First-principles data

Zn2La2AsSbO2 (P4mm, #99), (001) in-plane biaxial strain of +2.4% by HSE06 → ε⊥ (normal to the (001) plane) -2.171 %
stannite ZnCu2GeS4 (I-42m, #121) by PET-OMAD-S (machine-learned potential) → formation energy per atom -0.49 eV per atom
LaCaNaCl6 (P3, #143) by WC → volume per atom 23.0 Å3/atom
Al3Cu3NbTa (P4mm, #99), (001) in-plane biaxial strain of +3% by mBEEF → density of electronic states g(E) within roughly 0.2 eV on either side of the Fermi level 0.549 states/eV per atom
InSc6YN8 (Cmmm, #65) by PBEsol → formation energy per atom -1.72 eV per atom
ordered SrTe0.6S0.2Se0.2 (Cm, #8) by SevenNet-0 (machine-learned potential) (remark: without LO-TO splitting) → highest phonon wavenumber at q = 0 (without LO–TO splitting) 179 cm⁻¹
Sb2Te5 (Fdd2, #43) by optPBE-vdW (remark: doubtful: it relaxed to a cell whose proportions differ from the given one's by over 8%) → volume per atom 41.7 Å3/atom
GaInSSe2 (Cc, #9) by LDA (remark: doubtful: it includes the strain energy of another functional's geometry) → enthalpy of mixing ΔH_mix from the Imm2 end members Ga2SSe2 and In2SSe2 -1.783 meV/atom